At the DFT-r2SCAN level, Au on Te's site in α-TeO2 (remark: the spin is unsure) shows an unpaired-electron count n<sub>unp</sub> at a net charge of +1 of 0.0, an unpaired-electron count n<sub>unp</sub> at a net charge of -1 of 0.0, an unpaired-electron count n<sub>unp</sub> at a net charge of -2 of 1, an unpaired-electron count n<sub>unp</sub> at a net charge of -3 of 0.0, an unpaired-electron count n<sub>unp</sub> at a net charge of -5 of 0.0 and a local magnetic moment on the Au atom in charge state -2, within its PAW sphere of 0.49 μ_B.
According to DFT-r2SCAN, dissolved Au in HfC [Fm-3m] (chemical potentials bounded by the elemental phases or spontaneous vacancy formation, competing compounds not considered) (remark: not checked against measurements) has an activation energy for interstitial diffusion at equilibrium under Hf-rich conditions, referenced to the most stable site of 7.98 eV and an activation energy for interstitial diffusion at equilibrium under C-rich conditions, referenced to the most stable site of 6.54 eV.
According to r²SCAN+rVV10, (Ca, Mo) co-doped monoclinic ZrO<sub>2</sub> (P21/c) with 6.25% Ca and 6.25% Mo on the cation sites (stress-free, Zr<sub>28</sub>Ca<sub>2</sub>Mo<sub>2</sub>O<sub>64</sub> SQS supercell, one configuration) (remark: not checked against measurements) has an energy relative to the polar orthorhombic Pca2_1 phase of -21.2 meV per formula unit.
According to DD-PBE0 + transition-state theory with r²SCAN prefactors, interstitial H in amorphous In-Ga-Zn-O with an In:Ga:Zn atomic ratio of 1:1:4 (156-atom model no. 5) (remark: a learned potential made the glass; the activation energy is too high, to judge by measurements) has a log10 of the defect diffusivity in cm²/s, charge +1, 100 °C of -18.2, a log10 of the defect diffusivity in cm²/s, charge +1, 200 °C of -14.4, a log10 of the defect diffusivity in cm²/s, charge +1, 300 °C of -11.9 and a log10 of the defect diffusivity in cm²/s, charge +1, 400 °C of -10.2.
According to DD-PBE0 on HSE06 geometries, the La<sub>Hf</sub>–Sn<sub>Hf</sub> center in baddeleyite-type HfO<sub>2</sub> (charge 0, spin 1/2, about C1 symmetry, nucleus: Sn with 6 O at 2.00 to 2.13 Å, part of the defect, 2.79 Å from the atom with the most spin) (remark: the isotropic part lacks core polarization) has an isotropic ¹¹⁹Sn hyperfine coupling constant A<sub>iso</sub> of 73.5 MHz and an axial component b of the tin-119 hyperfine tensor (A∥ = A<sub>iso</sub> + 2b) of 3.75 MHz.
At the DFT-PBEsol level, the band of the umbrella of CH3 bonded to N (one mode per cell) at the reacting site after the step NMe2* → NMe* + CH3* (earlier: NMe2 is adsorbed alone) on clean Mo(110) surface (1.1 nm² supercell) (remark: such values missed their lab check in r2SCAN+rVV10; the product may have lower forms) shows a harm. freq. of 1353 cm^-1.
According to G0W0@ωB97X-D3(BJ)//ωB97X-D3(BJ), gaseous Ir(OH)3 (name: trihydroxoiridium) (remark: not checked against measurements) has a binding energy of occupied level 1 counted down from the HOMO, degenerate levels counted once of 8.8 eV, a binding energy of occupied level 2 counted down from the HOMO, degenerate levels counted once of 9.0 eV, a binding energy of occupied level 3 counted down from the HOMO, degenerate levels counted once of 12.2 eV, a binding energy of occupied level 4 counted down from the HOMO, degenerate levels counted once of 12.8 eV, a binding energy of occupied level 5 counted down from the HOMO, degenerate levels counted once of 13.9 eV and a binding energy of occupied level 6 counted down from the HOMO, degenerate levels counted once of 14.6 eV.
At the r²SCAN+rVV10 level, Na-B co-doped wurtzite ZnO with 25% Na and 25% B on the cation sites (stress-free, Zn<sub>24</sub>Na<sub>12</sub>B<sub>12</sub>O<sub>48</sub> SQS supercell, one configuration) shows a density of 4.241 g/cc, an effective polar phonon frequency perpendicular to c of 390 cm^-1 and an effective polar phonon frequency (∥ c) of 417 cm^-1.
At the ωB97M-V//ωB97X-D3(BJ) level, the gas-phase dissociative ionization e⁻ + Si(NH2)(NMe2)3 → Si(NH2)(NMe2)2 + NMe2⁺ (rearranged) + 2 e⁻ (remark: not checked against measurements) shows a thermochemical threshold at 0 K of 10.07 eV.
According to BEEF-vdW on rev-vdW-DF2 geometries, an ordered monolayer of the phosphonic acid C8H19O3P (R-PO(OH)2 → RPO3H* + ½ H2, R = octyl) on bare Nb(110) surface (remark: this kind of calculation missed its lab check) has a packing density with the lowest energy per molecule among 3.72, 4.34 and 5.21 of 3.72 molecules/nm².
According to ωB97M-V/SMD//B3LYP-D4, the third transition state in the aqueous cleavage of the Ti-O bond of TiF3-OSi(OH)3 (a cluster model of a silicate of Ti) by HF2⁻ (3 further explicit waters, etchant at 1 mol/L, a path on which the metal first binds the new group; at this point: H transfer) has a WBI of the Ti–O bond to the leaving group of 0.38, an IAO atomic charge at the Ti centre of 1.66 e and an IAO partial charge of the leaving oxygen atom of -0.93 e.
At the transition-state theory on rev-vdW-DF2//r²SCAN+rVV10 level, the reaction SiH2Cl2(g) → SiHCl2* + H* (dissociative adsorption) at the two atoms of one dimer (bare Si and bare Si) on clean Si(001)-2×1, strained by +1.5% in its plane (2.44 nm² cell) (remark: r2SCAN+rVV10 missed its lab check on barriers) shows a log10(k/s⁻¹) from the adsorbed state at 400 °C of 9.5 and a log10(k/s⁻¹) from the adsorbed state at 600 °C of 10.1.
According to DD-RSH-CAM, Mg<sub>Bi</sub> in BiSbTe<sub>3</sub> [P2/m] (ordered alloy) has a nearest-neighbour distance d<sub>NN</sub> of Mg (neighbour: Te), charge -1 of 2.92 Å and a Mg displacement from the ideal lattice site, charge state -1 of 0.10 Å.
At the harmonic transition-state theory on optB88-vdW//rev-vdW-DF2 level, bond scission RhCl(CO)* → RhCl* + CO* on Si-terminated MnP-structure RhSi(011) (b < a < c) bearing 15.2 Si per nm² (1.58 nm² surface supercell) (remark: the same calculation in rev-vdW-DF2 missed its lab check on clean surfaces' barriers; an adsorbed state may be short-lived; the barrier may be too high, as the path starts above the reactants' lowest state) shows a log10 k<sub>fwd</sub> (s⁻¹) at 200 °C of 1.1, a log10 k<sub>fwd</sub> (s⁻¹) at 300 °C of 3.2 and a log10 k<sub>fwd</sub> (s⁻¹) at 400 °C of 4.7.
According to r²SCAN molecular dynamics, one impact of a neutral 50 eV Ar atom on clean α-Al<sub>2</sub>O<sub>3</sub>(0001) surface (incident along the normal, aimed at a point 0.1 Å from the highest Al atom, on a line that passes 0.10 Å from Al at the top and 1.61 Å from O 0.1 Å below the top, slab at 0 K, depths below the host's highest atom, negative above it) (remark: one trajectory, not a mean) has a projectile depth at 52.3 fs of -1.15 Å, a projectile depth at 75.3 fs of -1.79 Å, a projectile depth at 94.5 fs of -2.44 Å, a projectile depth at 112.3 fs of -3.05 Å and a projectile depth at 129.6 fs of -3.65 Å.
According to TASK, an O vacancy with added N near the interface of amorphous SiO2 on amorphous InGaZnO4 (model 2) (0.5 Å into the amorphous InGaZnO4 from interface 1) (remark: one site in one model; the glass itself may hold the carrier; the passivant doesn't stay bonded at the defect; includes a wider rearrangement of the stack; an unsure charge correction; the same calculation in HSE06 missed its lab check) has a (+5/+4) charge transition level above the a-InGaZnO<sub>4</sub> VBM of 0.14 eV.
At the BEEF-vdW on rev-vdW-DF2 geometries level, an ordered monolayer of the carboxylic acid C12H24O2 (R-COOH → RCOO* + ½ H2, R = undecyl) on bare Ir(111) surface (packing density 5.24 molecules/nm², 1 per supercell) (remark: this kind of calculation missed its lab check; such changes were mostly too negative) shows a change in work function after coating (Δφ) of -2.11 eV.
At the ωB97X-D3(BJ) level, the product complex of the gas-phase protolysis Ru(EtCp)(dmpd) + HI → Ru(dmpd)I + EtCpH (singlet; EtCpH: 1-ethylcyclopentadiene, dmpd: 2,4-dimethylpentadienyl) shows a d(H–C) for the bond formed by the reaction of 1.09 Å and a MBO(H–C) for the bond formed during the reaction of 0.94.
According to PBEsol on HSE06 geometries, the Fe<sub>Ga</sub>–Zn<sub>Ga</sub> center in wurtzite GaN (charge -1, spin 5/2, about Cs symmetry, nucleus: Ga with 4 N at 1.91 to 1.96 Å, 3.19 Å from the atom with the most spin, mean of 2 alike) (remark: the isotropic part lacks core polarization) has a Fermi contact term for ⁶⁹Ga of 9.26 MHz and a ⁶⁹Ga anisotropic hyperfine parameter b (A∥ = a + 2b) of 1.07 MHz.
According to PBEsol ΔSCF on r²SCAN+rVV10 geometries, a W atom (in Cl2H2O2W; bonded to 2 O and 2 Cl, and to 2 O of the surface) of the adsorbed product of the step O-WCl3(OH)* + H2O → O-WCl2(OH)2* + HCl (earlier: WCl5 binds at O-H and loses Cl as HCl, then H2O replaces the grafted group's Cl with OH, releasing HCl) on α-cristobalite SiO2(101) with 4.9 single silanols per nm² (coverage 0.61 per nm²) (remark: not checked against measurements; the product may have lower forms; about the mean of a spin-split line; less sure for a transition metal in a compound) has a W 4f7/2 binding energy shift relative to W bonded to 6 F in gas-phase WF<sub>6</sub> of -4.60 eV.
According to r²SCAN ΔSCF on r²SCAN+rVV10 geometries, a C atom (in C2H5Zn; bonded to 2 H, C and Zn) of reacted ZnEt2 (split into C2H5Zn (on Ga and O) and C2H5 (on Ga)) on bare β-Ga2O3(010) (coverage 0.73 per nm²) (remark: not checked against measurements; the surface is metastable, as it has a lower form; other products may be lower) has a C 1s CLS relative to C bonded to 2 H, C and Zn in gas-phase DEZ of 1.26 eV, a ΔE<sub>IS</sub>(C 1s) relative to C bonded to 2 H, C and Zn in ZnEt2 gas of 2.70 eV and a final-state (screening) part of the C 1s shift (relative to C bonded to 2 H, C and Zn in gaseous ZnEt2) of -1.44 eV.
At the rev-vdW-DF2 level, the reaction Al(N(CH3)2)F* → Al(N(CH3)2)* + F* on Al-terminated Ni2Al3(10-11) (remark: this method missed its lab check) shows an activation barrier relative to the adsorbed reactant of 0.67 eV.
According to DFT-r2SCAN, vacancy-mediated iridium diffusion in Ti [P6<sub>3</sub>/mmc] (on the Ti sublattice, in a pair with one Ti vacancy) has a local magnetic moment on Ir in the transition state of 0 μ_B, a transition-state relaxation volume of -12.8 Å^3 and a minimum Ir-Ti distance at the transition state of 2.38 Å.
At the r²SCAN+rVV10 level, initially clean NiSi(010) (Pnma setting, b the shortest axis) after adsorption of 0.9 S/nm² (surface unit cell of 1.13 nm²) (remark: a rebuilt layer, which a real surface needn't reach; the starting surface has a lower form) shows a φ of 4.96 eV and a work-function difference, modified minus unmodified surface of 0.17 eV.